When the reaction O-SiMe(NMe2)2* + NH3 → O-SiMe(NH2)(NMe2)* + HNMe2 (co-reactant's ligand exchange; following O-H* + SiMe(NMe2)3 → O-SiMe(NMe2)2* + HNMe2; the grafted Si is bonded to one O of the surface) on α-cristobalite SiO2(101) with 4.9 single silanols per nm² (1.63 nm² cell) is calculated with RPBE//r2SCAN+rVV10 (remark: not checked against measurements), the E_ads before reaction (negative = bound) is -0.34 eV, the net energy change from isolated reactants to isolated products is -0.31 eV, the net energy change from isolated reactants to isolated products at the most favorable site examined is -0.28 eV, the energy change on going from infinitely separated reactants to surface-bound products, before any desorb is -0.28 eV and the desorption energy of the gas-phase product is -0.02 eV. When the etch step H2O2(g) → H2O (near the surface, with no covalent bond to it) + O (on the site's own Si and its neighbour Si), with the surface's Si-Si parted (the first reaction of H2O2 near the Si-Si back bond of (*Si)(*SiH)2SiF) on Si(110), with one H on each top Si atom (1.25 nm² cell) is calculated with HSE06-D3(BJ)//r2SCAN+rVV10 with a CCSD(T) cluster correction (remark: not checked against measurements), the E_ads of the reactant (negative if bound) is -0.25 eV and the reaction energy from separated reactants to product is -5.26 eV. We ran rev-vdW-DF2//r2SCAN+rVV10 on the etch step (*N)Si(OH)3 + H2O(g) → *NH + Si(OH)4(g) (H2O breaking the last Si-N back bond; once the site has reacted with 2 H2O) on NH2/NH-terminated a-Si3N4 (4.3 NH2 nm⁻², 4.3 NH nm⁻²) (Si site with initial Si-O bond lengths of 1.63, 1.64 and 1.64 Å and Si-N of 1.71 Å, cleavage of the 1.71 Å bond, 1.16 nm² surface cell) (remark: not checked against measurements; one patch of a glass that a learned potential made; one site of one small amorphous model; the surface is metastable, as it has a lower form) and found that its E_ads of the reactant (negative if bound) is -0.60 eV.